DFT results

With rev-vdW-DF2, we obtain for the band of the O-H stretch of hydrogen-bonded OH bonded to Si (one mode per cell) at the reacting site after the step O-HfCl3* + H2O2 → O-HfCl2(OOH)* + HCl (earlier: HfCl4 binds at O-H and loses Cl as HCl) on α-cristobalite SiO₂(101) surface with 4.9 single silanol groups per nm² (simulation cell of 1.6 nm²) (remark: the product may have lower forms) an average length of the stretching bonds of 0.987 angstrom.